crystal, symmetry, system, method, result
Mg2CrTaN4, P2/m, -, r2SCAN meta-GGA, magnetization M 0.00 μB per atom
Zn4Au2La, "Cmmm, No. 65", -, r2SCAN meta-GGA, maximum ρλ over the transport axes 25.9 ×10⁻¹⁶ Ω m²
Zn5VZr6, "Cmmm, No. 65", -, r2SCAN meta-GGA, EFG Vzz (V) 0.68 ×10²¹ V/m²; EFG asymmetry parameter η at the V site 0.05; absolute value of eQV_zz/h at the vanadium nucleus 0.852 MHz; frequency of the uppermost V NQR line 0.183 MHz
BaSr3Ag, Pm-3m, -, r2SCAN meta-GGA, magnetization M 0.01 μB per atom
P2NHF4, "P21/c, No. 14", -, r²SCAN+rVV10, absolute value of eQV_zz/h at the hydrogen nucleus 0.235 MHz; frequency of the uppermost H NQR line 0.184 MHz
AlGaZr, "P-6m2, No. 187", -, r2SCAN meta-GGA, absolute value of eQV_zz/h at the gallium nucleus 8.67 MHz; frequency of the uppermost Ga NQR line 4.34 MHz; EFG Vzz (Al) 0.60 ×10²¹ V/m²; EFG asymmetry parameter η at the Al site 0.00; absolute value of eQV_zz/h at the aluminum nucleus 2.12 MHz; frequency of the uppermost Al NQR line 0.636 MHz
YCa4Se5, "I4/mmm, No. 139", -, r²SCAN+rVV10, reflectance at 450 nm 16 %; reflectance at 550 nm 11 %; reflectance at 633 nm 9 %; reflectance at 650 nm 8 %
Sn2InCuBa, "Imm2, No. 44", -, r2SCAN meta-GGA, g(EF) 0.28 per eV per atom
U2Th2N7, "Fd-3m, No. 227", -, r2SCAN meta-GGA, Th 6d orbital occupancy per atom 1.7; centre of gravity of the occupied Th 6d states with respect to the Fermi energy -2.58 eV; Th 5f orbital occupancy per atom 0.6; centre of gravity of the occupied Th 5f states with respect to the Fermi energy -1.32 eV; U 6d orbital occupancy per atom 1.9; centre of gravity of the occupied U 6d states with respect to the Fermi energy -3.17 eV
PtWTi2, "P4/mmm, No. 123", -, r2SCAN meta-GGA, g(EF) 0.65 per eV per atom
Sn3La5As, "P63/mcm, No. 193", -, r2SCAN meta-GGA, Sn 5p orbital occupancy per atom 3.1; centre of gravity of the occupied Sn 5p states with respect to the Fermi energy -1.31 eV; As 4s orbital occupancy per atom 1.4; centre of gravity of the occupied As 4s states with respect to the Fermi energy -10.14 eV; As 4p orbital occupancy per atom 3.6; centre of gravity of the occupied As 4p states with respect to the Fermi energy -2.30 eV
MnAuZn2, Fm-3m, -, r2SCAN meta-GGA, unscreened Drude ħω_p 7.19 eV; lowest plasmon energy 12.72 eV; localised surface plasmon Q factor (−ε1/ε2) for 633 nm light 0.92; solar absorptance of an opaque sample 35 %; luminous transmittance of a 10 nm thick film 46 %; mean imaginary part of the interband dielectric function from 800 to 2500 nm 11
Ir3WV2, "P4/mmm, No. 123", 193Ir Mössbauer spectrum, r2SCAN meta-GGA, average isomer shift relative to Ir metal 1.13 mm/s
C5H4MgN2O5, "P21, No. 4", -, r²SCAN+rVV10 shifted to the HSE06 gap, refractive index extrapolated to infinite wavelength 1.71; ε∞ 2.93; refractive index at 589 nm 1.75; birefringence Δn at long wavelengths 0.271; birefringence at 589 nm 0.307; Abbe coefficient 25
Nb3Ir2Pd, P4/mmm, -, r2SCAN meta-GGA, Nb 4d PDOS at EF (states/eV/Nb atom) 1.01; Ir 5d PDOS at EF (states/eV/Ir atom) 0.45; Pd 4d PDOS at EF (states/eV/Pd atom) 0.23
Nb8Ru, I4/mmm, -, r2SCAN meta-GGA, bulk modulus 192 GPa
Sn3Pd4MgBa2, "P-4m2, No. 115", -, r2SCAN meta-GGA, mean atomic volume 24.3 Å³ per atom
Al2Cu4VMg, "P4/mmm, No. 123", -, r2SCAN meta-GGA, g(EF) 0.30 per eV per atom
Sc6MgNi2, Immm, -, r2SCAN meta-GGA, average Sc Bader charge 1.00 e; average Mg Bader charge -1.24 e; average Ni Bader charge -2.39 e
Rb2PdI3Br, Amm2, -, r²SCAN+rVV10, me*[010] 0.42 m_e; electron mass parallel to the c-axis 0.52 m_e; electron effective mass me* along the a direction 6.0 m_e
PuBa2SbO6, "I4/m, No. 87", -, r2SCAN meta-GGA, energy separation to the next valence band of the same spin 0.05 eV
Zn2Pd2MgBa, "P-3m1, No. 164", -, r2SCAN meta-GGA, real part of the dielectric function at 633 nm -9.6; imaginary relative permittivity (2nk) at 633 nm 11
HfLaGe3, "P63/mmc, No. 194", -, r2SCAN meta-GGA, E_form -0.76 eV atom⁻¹
HfSrTe3, "C2/m, No. 12", -, r²SCAN+rVV10 shifted to the HSE06 gap, refractive index extrapolated to infinite wavelength 2.86; ε∞ 8.18; refractive index at 589 nm 4.17; birefringence Δn at long wavelengths 0.270; birefringence at 589 nm 1.279; optical absorption edge at 1 μm⁻¹ (direct transitions only) 1.96 eV